the transition state for diffusion of Cl into the Ti(0001) surface, 1.9 Cl atoms/nm², between its most stable site on the surface and that up to 2.15 Å deep by rev-vdW-DF2 (remark: magnetic, but relaxed without spin) → lower transverse-mode frequency of chlorine in the rigid-lattice approximation 219 cm⁻¹, Cl local vibrational mode (LVM) frequency, higher of two normal to the migration path, host frozen 342 cm⁻¹
an extra Cl atom in amorphous Ta4N, in one cell, at the most stable site, with nearby atoms Ta 2.42, Ta 2.48, Ta 2.48, Ta 2.49, Ta 2.63, N 2.70, Ta 2.74 Å away by DFT-r2SCAN (remark: a most stable site has a host atom moved to another place, and a lower one may have been missed; a learned potential made the glass) → lowest of the three local vibrational mode (LVM) frequencies of Cl in the frozen host 232 cm⁻¹, Cl vibrational frequency (host atoms fixed, middle of three modes) 281 cm⁻¹, wavenumber of the highest of three localised chlorine modes in a rigid host 360 cm⁻¹
additional Cl atom in a-Ti35Si22N43, strongest binding site in one cell, Ti neighbor distances 2.45/2.55/2.61/2.70 Å by DFT-r2SCAN (remark: a most stable site has a host atom moved to another place, and a lower one may have been missed; a learned potential made the glass) → lowest of the three local vibrational mode (LVM) frequencies of Cl in the frozen host 198 cm⁻¹, Cl vibrational frequency (host atoms fixed, middle of three modes) 240 cm⁻¹, wavenumber of the highest of three localised chlorine modes in a rigid host 293 cm⁻¹